## rock salt LaTe(0 0 1), d_slab = 9.7 Å
LDA results
electronic DOS in a window of about ±0.2 eV centered on the Fermi energy: 0.644 states/eV per atom

## Th2SiGe(0 1 0) (Pmc21), d_slab = 11.7 Å
r2SCAN results
electronic DOS in a window of about ±0.2 eV centered on the Fermi energy: 0.838 states/eV per atom

## NbSnS2Se2 (Pm)
PBEsol results
electronic DOS in a window of about ±0.2 eV centered on the Fermi energy: 0.408 states/eV per atom

## B2 MgRh(1 1 0), d_slab = 6.6 Å
LDA results
electronic DOS in a window of about ±0.2 eV centered on the Fermi energy: 0.978 states/eV per atom